DFT results

Task: estimate the r²SCAN+rVV10 with HSE06 band edges result for R-3m RbTmS2(10-14) on P63/mmc WSe2(0001) (remark: 4f levels left out).
Answer: barrier height for holes going from RbTmS₂ to WSe₂ -0.174 eV and barrier height for electrons going from WSe₂ to RbTmS₂ 1.59 eV

Q: What does r2SCAN give for MgHgSe2 (space group I-42d)?
A: The bulk elastic modulus is 49 GPa.

Task: estimate the r²SCAN with HSE06 band edges result for the Al₂O₃/Cr₃Mo interface (remark: a learned potential made the glass; doubtful).
Answer: Schottky barrier to the valence band 4.30 eV

Task: estimate the r²SCAN+rVV10 with HSE06 band edges result for P63/mmc WS2(0001) on R-3c Al2O3(0001), fit 2.
Answer: barrier height for holes going from WS₂ to Al₂O₃ 1.68 eV and barrier height for electrons going from Al₂O₃ to WS₂ -5.01 eV

Q: What does r²SCAN+rVV10 give for a film of Hf₅Te₄(100) on LaRh(001)?
A: The ideal work of separation (W_sep) is 1.64 J/m², the shortest interfacial contact distance is 2.58 Å and the contact potential difference (CPD) is 0.753 eV.

Q: What does r²SCAN+rVV10 with HSE06 band edges give for a La₂SiO₅(100)/TaON(100) heterostructure?
A: The barrier height for holes going from La₂SiO₅ to TaON is 0.0247 eV and the barrier height for electrons going from TaON to La₂SiO₅ is 3.19 eV.

Q: What does r²SCAN+rVV10 give for P-3m1 Li2CeP2(0001) on R-3m Sb2Te3(0001)?
A: The ideal work of separation (W_sep) is 0.415 J/m², the shortest interfacial contact distance is 3.26 Å and the dipole potential step across the interface is -0.809 eV.

Task: estimate the r²SCAN+rVV10 result for Fm-3m CaTe(100) on I41/amd TbVO4(110).
Answer: ideal work of separation (W_sep) 0.641 J/m², shortest interfacial contact distance 2.29 Å and dipole potential step across the interface -0.274 eV